Within GGA-PBE, ordered Ba0.5Ca0.5S (P4/mmm, #123) is found to have a ΔH_mix relative to CaS (Fm-3m) and BaS (Fm-3m) of 124.0 meV/atom.